Relaxed structures from a DFT study of the aqueous half-reaction [Ce(H3SiO4)(H2O)7]³⁺ + e⁻ ⇌ [Ce(H3SiO4)(H2O)7]²⁺; ligand, in any protonation state: silicate

They can include metastable forms and fragments. Learned potentials proposed many of the starting structures.

A dissolved species (1 Ce, 19 H, 12 O and 1 Si atoms, charge +3, singlet), relaxed in B3LYP-D4 in a continuum of water:
33
pbc="F F F"
Ce 0.58 0.188 0.238
O -1.208 -0.887 0.332
Si -2.61 -1.296 -0.38
O -3.502 -2.383 0.436
O -3.458 0.106 -0.439
O -2.153 -1.829 -1.866
O -1.239 1.773 -0.559
O 2.726 -0.141 -1.047
O 1.241 -2.201 -0.067
O 0.171 -0.351 -2.169
O 1.394 2.404 -0.627
O 0.656 -0.933 2.49
O 2.587 0.794 1.659
O -0.2 1.799 1.959
H 0.752 -0.349 3.26
H -4.323 0.165 -0.873
H 3.44 0.507 -0.939
H -0.63 -0.908 -2.302
H 0.998 3.187 -0.209
H 3.13 0.033 1.925
H 0.787 -2.839 0.508
H -1.085 2.155 -1.438
H 0.462 2.087 2.61
H -3.233 -3.314 0.462
H -2.802 -2.109 -2.53
H -2.143 1.388 -0.582
H 2.191 -2.38 0.022
H -0.146 -1.455 2.655
H 2.595 -0.243 -2.005
H -0.58 2.605 1.573
H 3.204 1.431 1.263
H 0.047 0.436 -2.724
H 2.352 2.561 -0.634

A dissolved species (1 Ce, 17 H, 11 O and 1 Si atoms, charge +3, singlet), relaxed in B3LYP-D4 in a continuum of water:
30
pbc="F F F"
Ce -0.406 -0.349 -0.509
O 0.01 1.315 0.664
Si 0.746 1.898 1.996
O 0.582 3.499 2.22
O -0.005 1.132 3.233
O 2.309 1.429 1.803
O 1.175 0.821 -1.994
O -0.85 -1.128 -2.829
O -0.886 -1.074 1.798
O -2.751 -1.089 -0.371
O -0.199 -2.818 -0.51
O 1.839 -0.906 0.36
O -1.85 1.354 -1.557
H 1.075 4.125 1.667
H 0.264 1.254 4.156
H 2.983 1.62 2.473
H 1.917 1.255 -1.541
H 1.567 0.298 -2.713
H -0.712 -0.481 -3.541
H -0.376 -1.933 -3.1
H -0.583 -1.959 2.056
H -0.635 -0.456 2.522
H -2.944 -1.775 0.29
H -3.156 -1.39 -1.202
H -0.781 -3.311 -1.112
H 0.692 -3.189 -0.626
H 2.472 -1.209 -0.312
H 2.271 -0.161 0.839
H -2.392 1.073 -2.313
H -1.38 2.154 -1.847

A dissolved species (1 Ce, 19 H, 12 O and 1 Si atoms, charge +3, singlet), relaxed in B3LYP-D4 in a continuum of water:
33
pbc="F F F"
Ce -0.25 -0.266 -0.513
O -0.004 -0.006 1.548
Si 0.834 0.673 2.762
O 0.409 0.18 4.252
O 2.383 0.203 2.503
O 0.609 2.285 2.533
O -2.289 1.15 -0.382
O 1.1 -1.482 -2.318
O 2.23 -0.076 -0.248
O 0.25 2.191 -0.222
O -0.194 1.069 -2.644
O -1.802 -1.43 -2.087
O -2.134 -1.514 0.612
O 0.464 -2.563 0.12
H -0.431 0.47 4.641
H 3.114 0.494 3.07
H 1.04 2.946 3.096
H -3.093 0.785 -0.787
H -2.177 2.042 -0.75
H 2.017 -1.178 -2.414
H 0.732 -1.518 -3.216
H 2.525 0.016 0.687
H 2.621 0.673 -0.727
H 1.015 2.505 -0.73
H 0.407 2.463 0.71
H -0.788 1.837 -2.68
H -0.319 0.594 -3.482
H -1.635 -1.31 -3.037
H -1.891 -2.389 -1.953
H -2.244 -1.231 1.535
H -3.015 -1.453 0.208
H 0.735 -3.075 -0.659
H -0.219 -3.086 0.572

A dissolved species (1 Ce, 19 H, 12 O and 1 Si atoms, charge +3, singlet), relaxed in B3LYP-D4 in a continuum of water:
33
pbc="F F F"
Ce 0.067 0.142 -0.643
O -0.757 -0.998 0.904
Si -0.954 -1.244 2.497
O -1.803 0.061 3.005
O 0.583 -1.281 3.08
O -1.805 -2.574 2.887
O 1.463 -1.943 -0.627
O 2.424 0.532 -1.448
O -1.141 -1.761 -1.797
O -0.983 1.775 0.975
O 0.119 0.321 -3.162
O 1.73 0.441 1.227
O 0.369 2.567 -1.216
O -2.22 0.827 -1.311
H -1.407 -3.453 2.785
H 0.586 1.084 -3.539
H 0.94 2.805 -1.964
H -1.343 1.384 1.801
H -2.356 0.968 -2.262
H -2.056 0.186 3.933
H 1.419 -2.47 0.188
H 3.023 0.853 -0.754
H -0.569 -2.542 -1.878
H 1.75 1.35 1.568
H 0.766 -1.398 4.025
H 0.48 -0.46 -3.616
H -0.413 2.513 1.245
H -1.485 -1.594 -2.69
H 2.406 -1.789 -0.802
H -0.446 3.086 -1.324
H -2.496 1.648 -0.868
H 1.534 -0.132 2.003
H 2.573 1.097 -2.223

A dissolved species (1 Ce, 19 H, 12 O and 1 Si atoms, charge +3, singlet), relaxed in B3LYP-D4 in a continuum of water:
33
pbc="F F F"
Ce -0.353 -0.568 0.038
O 1.193 0.775 0.451
Si 1.944 2.184 0.155
O 0.772 3.309 0.397
O 3.278 2.449 1.046
O 2.408 2.073 -1.413
O -1.153 0.179 2.299
O -1.331 1.668 -0.364
O -2.891 -0.543 0.181
O 0.529 0.192 -2.2
O 1.304 -2.134 -0.932
O 1.012 -1.555 1.908
O -1.086 -2.886 0.764
O -1.531 -1.701 -1.913
H 0.934 4.25 0.225
H 3.203 2.667 1.988
H 2.872 2.791 -1.87
H -1.359 1.128 2.339
H -0.475 0.025 2.977
H -0.804 2.444 -0.069
H -2.246 1.812 -0.076
H -3.206 -0.371 1.084
H -3.31 -1.379 -0.083
H 1.214 0.896 -2.169
H -0.152 0.497 -2.82
H 1.363 -2.09 -1.901
H 1.204 -3.072 -0.703
H 1.116 -2.521 1.907
H 1.91 -1.189 1.939
H -1.506 -2.903 1.64
H -1.744 -3.256 0.153
H -2.185 -1.152 -2.377
H -0.923 -2.019 -2.601

A dissolved species (1 Ce, 17 H, 11 O and 1 Si atoms, charge +3, singlet), relaxed in B3LYP-D4 in a continuum of water:
30
pbc="F F F"
Ce 0.536 -0.535 0.005
O -1.657 2.45 -1.588
Si -2.406 1.387 -0.586
O -1.363 0.137 -0.522
O -3.906 1.001 -1.075
O -2.5 1.913 0.963
O 0.062 1.193 1.703
O 2.16 -1.011 -1.794
O -0.796 -1.692 1.733
O 0.924 1.506 -1.304
O 2.635 0.366 0.972
O -0.317 -2.459 -1.252
O 1.891 -2.452 0.821
H -2.039 3.315 -1.804
H 2.437 -2.286 1.609
H -1.527 -1.168 2.1
H 1.629 2.102 -1.003
H 2.626 -0.26 -2.196
H 0.258 -3.24 -1.318
H 3.449 0.105 0.509
H 0.326 0.988 2.614
H -4.085 0.818 -2.01
H -3.026 2.69 1.206
H 2.828 -1.696 -1.623
H -0.298 -2.031 2.495
H 2.676 1.333 1.064
H -0.866 1.518 1.733
H -1.183 -2.785 -0.953
H 0.136 2.061 -1.504
H 1.397 -3.27 1.004

A dissolved species (1 Ce, 15 H, 10 O and 1 Si atoms, charge +3, singlet), relaxed in B3LYP-D4 in a continuum of water:
27
pbc="F F F"
Ce -0.202 0.025 -0.764
O 0.728 0.891 0.849
Si 1.27 0.971 2.395
O 0.77 -0.474 3
O 0.68 2.258 3.195
O 2.878 1.193 2.489
O -2.253 0.48 0.494
O -1.441 1.58 -2.166
O -1.801 -1.466 -1.872
O 1.211 -1.668 -1.782
O -0.222 -1.767 0.849
O 1.487 1.298 -1.984
H 3.478 0.528 2.118
H 2.4 1.246 -1.654
H -1.022 -2.313 0.929
H 0.964 -2.6 -1.657
H -2.455 -0.121 1.232
H -2.67 -1.555 -1.444
H -0.974 2.344 -2.546
H 0.986 -0.755 3.903
H -0.279 2.371 3.281
H 0.058 -1.502 1.761
H 1.445 -1.566 -2.721
H -3.076 0.575 -0.015
H 1.536 1.183 -2.948
H -1.999 1.214 -2.874
H -1.496 -2.369 -2.068

A dissolved species (1 Ce, 17 H, 11 O and 1 Si atoms, charge +3, singlet), relaxed in B3LYP-D4 in a continuum of water:
30
pbc="F F F"
Ce 0.156 0.187 0.591
O -0.148 0.403 -1.441
Si -0.497 -0.069 -2.966
O -1.006 -1.617 -2.743
O -1.609 0.88 -3.682
O 0.78 0.054 -3.969
O -2.229 0.838 0.576
O 1.824 -1.613 0.467
O -1.01 -1.873 -0.052
O 2.238 1.247 -0.191
O -0.775 -0.962 2.58
O -0.074 2.558 1.218
O 1.706 0.535 2.536
H -1.345 -2.154 -3.476
H -2.483 0.98 -3.275
H 1.585 -0.449 -3.772
H -2.628 1.008 1.445
H -2.797 0.175 0.149
H 1.585 -2.475 0.846
H 2.723 -1.414 0.779
H -0.763 -2.713 0.367
H -1.057 -2.027 -1.027
H 2.178 1.799 -0.987
H 2.777 1.738 0.451
H -0.654 -0.516 3.435
H -1.711 -1.221 2.537
H -0.809 2.808 1.804
H 0.718 2.996 1.573
H 1.94 -0.27 3.027
H 1.384 1.168 3.2

A dissolved species (1 Ce, 17 H, 11 O and 1 Si atoms, charge +3, singlet), relaxed in B3LYP-D4 in a continuum of water:
30
pbc="F F F"
Ce 0.643 -0.269 0.061
O -1.375 -0.442 -0.386
Si -2.832 0.3 -0.369
O -2.654 1.787 -1.047
O -3.148 0.499 1.223
O -4.006 -0.585 -1.056
O 2.26 1.078 1.39
O 0.05 2.108 -0.298
O -0.529 0.341 2.163
O 1.189 -1.865 1.836
O 0.882 0.325 -2.325
O 0.575 -2.46 -1.042
O 2.948 -1.059 -0.543
H 3.651 -0.421 -0.333
H 2.699 1.81 0.923
H -1.496 0.496 2.076
H -3.874 1.065 1.527
H 1.103 -1.553 2.752
H 1.306 -0.357 -2.873
H -3.976 -0.812 -1.999
H -0.855 2.248 -0.658
H 1.229 -3.131 -0.781
H -2.89 1.942 -1.975
H 1.361 1.152 -2.507
H 0.117 2.667 0.493
H -0.162 1.099 2.648
H 2.969 0.573 1.822
H 2.034 -2.343 1.781
H -0.291 -2.903 -1.025
H 3.073 -1.292 -1.479

A dissolved species (1 Ce, 15 H, 10 O and 1 Si atoms, charge +3, singlet), relaxed in B3LYP-D4 in a continuum of water:
27
pbc="F F F"
Ce -0.206 0.039 -0.779
O 0.695 0.898 0.852
Si 1.241 0.962 2.398
O 0.741 -0.49 2.986
O 0.651 2.239 3.212
O 2.849 1.182 2.492
O -2.24 0.514 0.494
O -1.414 1.571 -2.232
O -1.818 -1.448 -1.881
O 1.2 -1.659 -1.802
O -0.228 -1.782 0.815
O 1.515 1.312 -1.946
H 3.448 0.515 2.123
H 2.414 1.281 -1.576
H -1.056 -2.284 0.894
H 0.949 -2.59 -1.673
H -2.274 0.161 1.4
H -2.685 -1.549 -1.452
H -0.926 2.304 -2.646
H 0.959 -0.782 3.885
H -0.308 2.353 3.294
H 0.046 -1.513 1.727
H 1.428 -1.561 -2.742
H -3.092 0.292 0.083
H 1.608 1.187 -2.906
H -1.983 1.191 -2.923
H -1.511 -2.345 -2.095

A dissolved species with 12 outer waters (1 Ce, 41 H, 23 O and 1 Si atoms, charge +3, singlet), relaxed in B3LYP-D4 in a continuum of water:
66
pbc="F F F"
Ce 0.533 0.508 0.346
O 0.955 2.085 1.678
Si 1.382 2.507 3.189
O 1.382 4.124 3.421
O 0.356 1.845 4.271
O 2.867 1.825 3.383
O 2.349 1.394 -1.023
O -0.026 -0.116 -1.988
O -0.098 -0.344 2.544
O -1.809 -0.335 0.342
O 1.075 -1.832 -0.179
O 2.711 -0.154 1.426
O -0.762 2.381 -0.515
H 1.917 4.688 2.841
H -0.6 2.151 4.241
H 3.33 1.862 4.234
H 2.899 0.609 -1.268
H 2.063 1.79 -1.886
H -0.521 0.613 -2.416
H 0.681 -0.35 -2.639
H -0.102 -1.288 2.851
H 0.009 0.231 3.329
H -1.927 -1.187 0.831
H -2.196 -0.516 -0.554
H 0.344 -2.352 -0.609
H 1.448 -2.365 0.57
H 2.692 -1.07 1.784
H 2.946 0.436 2.174
H -1.554 2.499 0.063
H -1.069 2.338 -1.457
O -1.045 -3.142 -1.245
H -0.961 -3.905 -1.836
H -1.67 -2.514 -1.68
O -2.07 -2.919 1.269
H -2.964 -3.278 1.373
H -1.755 -3.217 0.381
O -0.19 -2.95 3.192
H -0.931 -3.113 2.555
H -0.502 -3.225 4.067
O -2.87 -1.207 -2.015
H -3.791 -1.494 -1.926
H -2.831 -0.699 -2.86
O 1.909 -0.508 -3.873
H 2.61 -0.839 -3.263
H 1.815 -1.165 -4.578
O -2.754 2.08 1.354
H -2.606 1.138 1.11
H -3.68 2.265 1.136
O -2.744 0.273 -4.374
H -3.616 0.546 -4.704
H -2.34 -0.211 -5.112
O -1.182 2.197 -3.152
H -1.72 1.619 -3.739
H -0.291 2.303 -3.551
O 2.24 -2.816 2.017
H 1.448 -3.016 2.571
H 2.811 -3.598 2.044
O 3.371 -1.079 -1.681
H 2.67 -1.514 -1.148
H 4.207 -1.506 -1.442
O 1.574 2.199 -3.551
H 1.766 1.295 -3.892
H 2.15 2.8 -4.048
O -2.147 2.639 3.991
H -2.406 2.408 3.065
H -2.782 2.175 4.558

A dissolved species with 12 outer waters (1 Ce, 41 H, 23 O and 1 Si atoms, charge +3, singlet), relaxed in B3LYP-D4 in a continuum of water:
66
pbc="F F F"
Ce -0.723 0.07 0.602
O -0.125 1.25 2.214
Si 1.065 1.976 3.06
O 0.85 3.592 3.122
O 1.112 1.448 4.603
O 2.417 1.552 2.215
O 1.15 1.545 -0.252
O -0.854 0.125 -1.879
O -1.543 -1.12 2.592
O -3.122 -0.478 0.415
O -0.631 -2.24 -0.09
O 1.456 -0.968 1.375
O -1.991 2.079 0.204
H 0.576 3.978 2.259
H 1.041 0.469 4.673
H 3.312 1.877 2.508
H 1.885 1.591 0.396
H 1.551 1.507 -1.157
H -0.801 1.039 -2.26
H -0.104 -0.378 -2.296
H -2.019 -1.956 2.409
H -0.825 -1.298 3.249
H -3.356 -1.352 0.818
H -3.43 -0.526 -0.512
H -1.36 -2.683 -0.597
H 0.25 -2.542 -0.43
H 1.834 -1.532 0.65
H 2.112 -0.273 1.587
H -2.625 2.124 -0.565
H -1.447 2.901 0.224
O -3.369 -0.785 -2.393
H -3.681 -0.854 -3.308
H -2.417 -0.525 -2.431
O 4.769 2.468 3.068
H 5.477 1.805 3.099
H 5.125 3.183 2.517
O -3.354 -2.966 1.455
H -4.191 -3.305 1.807
H -3.258 -3.348 0.555
O 3.526 -4.755 -0.864
H 3.108 -5.514 -1.3
H 4.373 -4.646 -1.325
O 2.022 1.618 -2.815
H 2.78 2.168 -3.064
H 1.213 2.111 -3.082
O 0.714 -1.305 4.113
H 0.924 -2.042 4.707
H 1.207 -1.477 3.285
O -0.538 2.603 -2.98
H -1.046 2.814 -3.779
H -0.707 3.335 -2.365
O -2.809 -3.295 -1.256
H -2.761 -4.024 -1.894
H -3.128 -2.508 -1.755
O -0.032 3.995 0.455
H 0.522 3.312 0.019
H 0.076 4.803 -0.07
O 1.946 -2.515 -0.75
H 2.521 -3.311 -0.853
H 1.923 -2.036 -1.609
O 1.368 -1.004 -2.959
H 1.78 -0.113 -3.057
H 1.331 -1.385 -3.85
O -3.786 2.044 -1.793
H -3.765 1.113 -2.095
H -3.519 2.564 -2.568
